First-principles data

compound; symmetry; theory; calculated band-gap energy [eV]; experimental value
Ga2CoO4; #91; HSE06 hybrid DFT; 2.8; Ga2CoO4 (spinel, Fd-3m): optical gap 3.55 eV (single crystal, pseudo-direct, optical absorption)
ZnCdMg2S4; #121; HSE06 hybrid DFT; 3.4; -
Zn7CdSe8; #216; HSE06 hybrid DFT; 2.1; -
L12 AlCu3; #221; revTPSS; 0.0; -